First-principles data

hexagonal Ru-Ga-Al compound RuGa2Al6 (P-62m, hexagonal) | r²SCAN | lowest q = 0 optical phonon frequency ν_opt (minus sign if imaginary): 94.85 cm^-1
CuIn2SnBi (P3m1) | optB88-vdW | lowest q = 0 optical phonon frequency ν_opt (minus sign if imaginary): 43.55 cm^-1
tetragonal Ta-Nb-Ir compound TaNb5Ir2 (I4/mmm, tetragonal) | HSE06 | lowest q = 0 optical phonon frequency ν_opt (minus sign if imaginary): 36.19 cm^-1
orthorhombic LaPdGa2Si (lanthanum palladium gallium silicide) (Imm2, orthorhombic) | PET-OMat-S (machine-learned potential) | lowest q = 0 optical phonon frequency ν_opt (minus sign if imaginary): 32.98 cm^-1